First-principles data

Compound & Space group & System & Method & Result & measured \\
\hline
ScAl2 & Cmmm & no spin & r²SCAN & crystallographic density Dx 3.04 g/cm^3; cohesive energy (E_coh) 4.20 eV atom⁻¹; DOS at the Fermi level 0.458 per eV per atom & ScAl2 (Fd-3m): density = 3.017 g/cm³ (X-ray density) \\
TlMg7ScSi7F48 & P1 & - & r²SCAN & total magnetic moment per atom 0.00 μ_B/atom & - \\
K3TlNbO3F3 & R3c & - & r2SCAN+rVV10 & cell volume per atom 17.8 Å³ per atom & - \\
Bi2Ni9S8 & P4/mmm & - & r²SCAN & total magnetic moment per atom 0.00 μ_B/atom & - \\
monazite-type neodymium orthoarsenate & - & - & GGA-PBEsol & Hubbard-I f-to-conduction-band excitation energy 7.4 eV & - \\
CsAlTe2 & I-42d & - & HSE06+D3 & calculated VBM–CBM gap 3.07 eV & - \\
Ba3Te2O9 & R-3c & potassium-on-barium substitution (KBa) & r2SCAN, against HSE06's band edges & EA − EV 1.09 eV; distance of the deepest charge transition level from the closer band edge 1.09 eV & - \\
Ag3Si4H4I3 & P-1 & - & HSE06 & calculated min. direct gap 2.32 eV & - \\
Y23AgAl8O48 & Pm & gap: HSE06, wavelength: 589, thickness: 500 & r2SCAN with independent particles and HSE06's gap, at 589 nm & refractive index n at 589 nm (below the direct band gap) 1.94; birefringence at 589 nm (if below the direct band gap) 0.091 & - \\
Zn4PS2Cl & I-4 & - & HSE06 & calculated VBM–CBM gap 2.95 eV & - \\
ZrAl4C4 & P-3m1 & - & r²SCAN & crystallographic density Dx 3.86 g/cm^3; E_compound − E_competing phases 20 meV atom⁻¹; cohesive energy (E_coh) 6.00 eV atom⁻¹ & - \\
Gd3ScO6 & Cmc21 & (110)-oriented surface & r²SCAN & surface energy σ 0.97 J/m² & - \\